Crystal; Space group; System; Theory; Remark; Result
AlIn₂As₃; C2; Hg_In center (site 3 of 3), 8.33% Hg; vdW-DF2; -; theoretical gap between filled and empty levels 0.000 eV
Sn₂Hg₃Ag₄Se₉; P1; Zn_Hg center (site 2 of 3), 1 in 6; DFT (PBEsol); -; theoretical gap between filled and empty levels 0.000 eV
magnesium orthogermanate; Fd-3m; Br_O center, 1 in 32; DD-RSH-CAM; -; "theoretical gap between filled and empty levels 3.008 eV; net spin moment of the cell 1 μB; largest spin moment on one atom 0.300 μB"
PtInAgO₄; Imma; Hg_Ag center, 1 in 4; r²SCAN-L; -; theoretical gap between filled and empty levels 0.000 eV
ordered InP₀.₆₂₅As₀.₃₇₅; P3m1; -; BLYP+D3(BJ); -; theoretical gap between filled and empty levels 0.143 eV
Cu₅Sc₅O₁₃; P1; -; hybrid DFT (HSE06); -; "theoretical gap between filled and empty levels 0.505 eV; largest spin moment on one atom 0.690 μB"
VPbAsO₆; P312; neutral v_O center, 27-atom cell; hybrid DFT (HSE06); -; "theoretical gap between filled and empty levels 1.984 eV; net spin moment of the cell 2 μB; largest spin moment on one atom 0.840 μB"
AuCuRb₂Cl₆; I4/mmm; neutral Cl_Au center, 40-atom cell; hybrid DFT (HSE06); doubtful; "theoretical gap between filled and empty levels 0.000 eV; largest spin moment on one atom 0.660 μB"
ordered Si₀.₅Ge₀.₂₅Sn₀.₂₅; P3m1; neutral V_Sn center (next to 4 Si), 36-atom cell; OFR2; -; theoretical gap between filled and empty levels 0.000 eV
In₅P₂As₂Sb; Cm; -; DFT (r2SCAN); -; theoretical gap between filled and empty levels 0.157 eV
Zn₇HgS₄Te₄; P3m1; As_Te center (site 4 of 4), 1 in 12; r²SCAN+D3(BJ); -; theoretical gap between filled and empty levels 0.000 eV
GaInAsSb; Pmm2; -; hybrid DFT (HSE06); -; theoretical gap between filled and empty levels 0.183 eV